Computed values

Task: estimate the DFT (PBEsol) result for Ti2CO6 (C222) (remark: doubtful: the cell and its end members may not have kept one structure).
Answer: energy of mixing from TiO2 and CO2 in the P6222 structure -109.0 meV/atom